{"compound": "carbon at an interstitial site near the interface of nitrided SiO2 with the polar basal faces of 4H-SiC", "system": "2.2 Å into the amorphous SiO2 from interface 2, the C face, (000-1), of 4H-SiC against nitrided SiO2, bonded to 1 O + 1 Si at charge +2, bonded to 1 O + 2 Si at charge -2", "method": "hybrid DFT (HSE06)", "remark": "one site in one model; shallow levels aren't counted; includes a wider rearrangement of the stack", "stable charge with the Fermi level at the VBM of 4H-SiC [e]": 2, "stable charge with the Fermi level at the CBM of 4H-SiC [e]": 0.00}